Computed values

r2SCAN+rVV10 run on U2CeK2S6 (C2/m, monoclinic) finished: current spin polarization = 100 %